First-principles data

Calculations on the short-circuited Ru(0001)/Pca2_1-ZrO₂(111)/Ru(0001) heterostructure (6 cation planes thick, hcp Ru strained to fit the film, abrupt single-domain model, polarization counted from cubic fluorite, with 1/2 O removed and 1/2 F added for each outermost cation at its top interface, polarized away from the top interface) with r²SCAN+rVV10 (remark: not checked against measurements; includes any change in the interface's reconstruction) yield an energy change from the stoichiometric interface (relative to O2 and F2 at 0 K, uncorrected) of -0.14 eV per O replaced.

With r²SCAN+rVV10//rev-vdW-DF2, we obtain for the reaction Rh(EtCp)(cod)* + O* → Rh(EtCp)* + cyclo[CH(O)CH2CH2CHCHCH2CH2CH]* on Rh(211) (cod: 1,5-cyclooctadiene) (remark: this method puts whole depositions too far uphill; an adsorbate's ring lies on the surface, and has nearly left its metal; the slab's lower magnetic state isn't used) an energy of reaction with all species adsorbed separately of -0.95 eV.

Calculations on the etch step SF4(g) → F (on 1 Ni) + SF3 (on 2 Ni and 1 O), with the surface's Ni-O parted (SF4 breaking its S-F bond) on NiO (100) surface, no adsorbates (1.38 nm² cell) with r²SCAN+rVV10 (remark: no Hubbard U; the saddle covers only a later part of the step) yield a transition-state Bader charge of the reacting Ni atom of 1.32 e, a transition-state Bader charge of the reacting O atom of -1.25 e, a transition-state Bader charge of the reacting S atom of 2.33 e and a transition-state Bader charge of the reacting F atom of -0.72 e.

With r²SCAN, we obtain for an O atom (bonded to 2 In and 2 Ga; 2.57 Å from the defect) at an O vacancy holding one H (charge +1; as H on metal; the missing O was bonded to 2 In and 1 Ga; nearest metals Ga at 1.8 Å, In at 2.2 Å, In at 2.3 Å, In at 3.6 Å and Ga at 3.7 Å) in amorphous mixed oxide of indium, gallium and zinc in the atomic proportions 3:2:1 (remark: not checked against measurements; a learned potential made the glass; without the cell's charged background, about 0.2 eV higher per unit of positive charge; with the core hole its sign may differ) an initial-state O 1s binding energy relative to the average for oxygen in the defect-free film of 0.19 eV and a change in the atom's initial-state O 1s binding energy on introducing the defect of 0.37 eV.